Crystal, System, Method, Remark, Result
methylated amorphous SiO2 with 2.8 Si-CH3/nm² and 1.4 OH/nm² (model of SiOCH), "reaction O-H* + SiMe2(nOct)(NMe2) → O-SiMe2(nOct)* + HNMe2 (SiMe2(nOct)(NMe2) = (dimethylamino)dimethyl(octyl)silane), 2.90 nm² periodic slab model", rev-vdW-DF2//r2SCAN+rVV10, not checked against measurements; one patch of a glass that a learned potential made; the slab may have a lower form, "reaction energy before product desorption, relative to the separated reactants -1.45 eV; reaction energy from the separated reactants to the separated products -1.10 eV; energy of desorption of the volatile product 0.35 eV"
polar orthorhombic (Pca21) ZrO2 with La on 3.12% of the cation sites and Ta on 3.12% of the cation sites, "stress-free, one quasi-random Zr30LaTaO64 cell, single domain, axis 1 the long one and 3 along the polarization as counted from fluorite", DFT (PBEsol), not checked against measurements, elastic stiffness constant C11 346 GPa; elastic stiffness constant C22 369 GPa; elastic stiffness constant C33 351 GPa; elastic stiffness constant C23 126 GPa; elastic stiffness constant C13 108 GPa; elastic stiffness constant C12 140 GPa
Al substituting for Ni at the coincidence interface of NiAl(110) with Ta-terminated WC-type TaN(0001), "one antisite atom per 1.51 nm², matched at 13:20 surface cells, rotated by 16.1°, TaN strained by 1.5% and -0.6%", DFT (PBEsol), "not checked against measurements; an idealized interface, with no sites tried inside the TaN", min E_seg vs. substitutional solute in bulk NiAl (E_seg < 0: segregation favored) -0.96 eV
Re on Mo's site in free-standing monolayer MoSSe (Janus 2H), -, r2SCAN+rVV10, not checked against measurements, "formation energy for charge state q = 0, with μ_Re from hexagonal close-packed Re and μ_Mo from body-centered cubic Mo 1.90 eV"
"amorphous mixed oxide of indium, gallium and zinc in the atomic proportions 2:1:1", "O atom (bonded to 2 In, 1 Ga and 1 Zn; to 2 In and 1 Ga without the defect; 2.40 Å from the defect) at interstitial H (charge -1; as H on metal; nearest metals Ga at 1.8 Å, In at 2.0 Å, Zn at 2.5 Å, In at 3.1 Å and Ga at 3.2 Å)", HSE06 on r2SCAN geometries, such values missed their lab check; a learned potential made the glass; usually not the lowest form at this charge, electric quadrupole coupling constant C_Q of the O-17 nucleus -3.09 MHz
cyclo[C(CC)CCC(CH2)CHCH]* → cyclo[C(CC)CCC(CH)CHCH]* + H* on Ru(10-15), -, harmonic transition-state theory on optB88-vdW//rev-vdW-DF2, the same calculation in rev-vdW-DF2 missed its lab check on barriers, "200 °C forward rate constant, log10(k/s⁻¹) 4.6; 300 °C forward rate constant, log10(k/s⁻¹) 6.1; 400 °C forward rate constant, log10(k/s⁻¹) 7.1; log₁₀(k_−1/s⁻¹), reverse step, per site with θ = 1 for each reacting adsorbate, T = 300 °C 7.7"
Si30C10O55H30 model of organosilicate glass (SiCOH) with a methyl-to-silicon ratio of 1:3, one Cl2 molecule, transition-state theory on r2SCAN+rVV10, "not checked against measurements; the glass is a bond-switching model; uncertain by an order of magnitude or more; a real film may be far more permeable; in some cells a lower path may be missing, or the top is approximate, as no saddle converged", "log10 P (P in mol m⁻¹ s⁻¹ Pa⁻¹, dilute gas, 200 °C, median of 5 cells) -20.8; log10 P (P in mol m⁻¹ s⁻¹ Pa⁻¹, dilute gas, 400 °C, median of 5 cells) -19.2"
reaction MoCp2Cl2* + O* → Mo(cyclo[CCHCHCHCH])CpCl2* + OH* on Mo(110), -, rev-vdW-DF2, this method puts whole depositions too far uphill, ΔrE for separately adsorbed species -2.70 eV